gas-phase reaction Se(OMe)2 + NH3 → Se(NH2)(OMe) + MeOH
functional: transition-state theory on ωB97M(2)//PBE0-D3(BJ)
remark: not checked against measurements; the barrier from the reactants' complex may be much higher
log10 of the rate per molecule in s⁻¹ under 100 Pa of the co-reactant (200 °C): -13.4
log10 of the rate per molecule in s⁻¹ under 100 Pa of the co-reactant (300 °C): -10.6
log10 of the rate per molecule in s⁻¹ under 100 Pa of the co-reactant (400 °C): -8.7

gas-phase reaction Ni(EtCp)2 + H2O → Ni(EtCp)(OH) + EtCpH
functional: transition-state theory on ωB97M-V//PBE0-D3(BJ)
remark: not checked against measurements; the saddle lies below the separated products; the barrier from the reactants' complex may be much higher
log10 of the rate per molecule in s⁻¹ under 100 Pa of the co-reactant (200 °C): -8.5
log10 of the rate per molecule in s⁻¹ under 100 Pa of the co-reactant (300 °C): -6.7
log10 of the rate per molecule in s⁻¹ under 100 Pa of the co-reactant (400 °C): -5.4

the gas-phase reaction Pt(MeCp)Me3 + HF → Pt(MeCp)Me2F + CH4
functional: transition-state theory on CCSD(T)//PBE0-D3(BJ)
remark: not checked against measurements; the barrier from the reactants' complex may be much higher
log10 of the rate per molecule in s⁻¹ under 100 Pa of the co-reactant (200 °C): -15.0
log10 of the rate per molecule in s⁻¹ under 100 Pa of the co-reactant (300 °C): -11.9
log10 of the rate per molecule in s⁻¹ under 100 Pa of the co-reactant (400 °C): -9.7

gas-phase reaction AlEt3 + H2O → AlEt2(OH) + C2H6
functional: transition-state theory on ωB97M-V//PBE0-D3(BJ)
remark: not checked against measurements; the reactants first form a complex; the barrier from the reactants' complex may be much higher
log10 of the rate per molecule in s⁻¹ under 100 Pa of the co-reactant (200 °C): 3.6
log10 of the rate per molecule in s⁻¹ under 100 Pa of the co-reactant (300 °C): 3.4
log10 of the rate per molecule in s⁻¹ under 100 Pa of the co-reactant (400 °C): 3.3

gas-phase reaction Ta(OEt)5 + H2O → Ta(OH)(OEt)4 + EtOH
functional: transition-state theory on PBE0-D3(BJ)
remark: not checked against measurements; the saddle lies below the separated products; the reactants first form a complex; the barrier from the reactants' complex may be much higher
log10 of the rate per molecule in s⁻¹ under 100 Pa of the co-reactant (200 °C): 3.2
log10 of the rate per molecule in s⁻¹ under 100 Pa of the co-reactant (300 °C): 3.0
log10 of the rate per molecule in s⁻¹ under 100 Pa of the co-reactant (400 °C): 2.8

gas-phase reaction Zr(NMe2)4 + H2O → Zr(NMe2)3(OH) + HNMe2
functional: transition-state theory on PBE0-D3(BJ)
remark: not checked against measurements; the reactants first form a complex; the barrier from the reactants' complex may be much higher
log10 of the rate per molecule in s⁻¹ under 100 Pa of the co-reactant (200 °C): 5.2
log10 of the rate per molecule in s⁻¹ under 100 Pa of the co-reactant (300 °C): 4.7
log10 of the rate per molecule in s⁻¹ under 100 Pa of the co-reactant (400 °C): 4.4

gas-phase reaction Ta(NEtMe)5 + H2O → Ta(NEtMe)4(OH) + HNEtMe
functional: transition-state theory on r2SCAN-D4//PBE0-D3(BJ)
remark: not checked against measurements; the reactants first form a complex; the barrier from the reactants' complex may be much higher
log10 of the rate per molecule in s⁻¹ under 100 Pa of the co-reactant (200 °C): 3.0
log10 of the rate per molecule in s⁻¹ under 100 Pa of the co-reactant (300 °C): 2.8
log10 of the rate per molecule in s⁻¹ under 100 Pa of the co-reactant (400 °C): 2.7

gas-phase reaction Zr(OiPr)4 + HF → ZrF(OiPr)3 + iPrOH
functional: transition-state theory on ωB97M-V//PBE0-D3(BJ)
remark: not checked against measurements; the reactants first form a complex; the barrier from the reactants' complex may be much higher
log10 of the rate per molecule in s⁻¹ under 100 Pa of the co-reactant (200 °C): 6.4
log10 of the rate per molecule in s⁻¹ under 100 Pa of the co-reactant (300 °C): 5.5
log10 of the rate per molecule in s⁻¹ under 100 Pa of the co-reactant (400 °C): 4.9